Calculated properties

Crystal & System & Functional & Remark & Interstitial segregation energy from bulk CoAl at the lowest-energy segregation site (negative if exothermic) [eV] \\
\hline
interstitial C at the CoAl(110)/Si-terminated 3C-SiC(111) interface & one solute atom per 0.90 nm², with SiC strained 3.1% and -3.3% to fit a 8:11 surface-cell match at 12.4° rotation & RPBE & not checked against measurements; an idealized interface, with no sites tried inside the SiC; the host has moments that may be an artifact; the interface was relaxed in a higher electronic state & -2.14 \\